{"formula": "CrK₃O₃F₃", "sg": "R3", "xc": "hybrid DFT (HSE06)", "calculated band gap [eV]": 4.02}